Simulation summary

stannite-type Cu₂ZnSiTe₄, substitutional As impurity at the Zn site (AsZn), sublattice concentration 1/4 by GGA-PBEsol (remark: doubtful) → total magnetization of the cell 0.144 μB, max. atomic spin moment ms 0.037 μB
Y₂Sc₄AlN₇ (R3̄m), neutral missing Y atom (VY), 42 atoms per supercell by HSE (remark: doubtful) → total magnetization of the cell 1 μB